DFT results

1. ZrTa₄Mo₅ [#123]: r2SCAN wavelength (dip in reflectance) 480 nm, reflectance (dip in reflectance) 48 %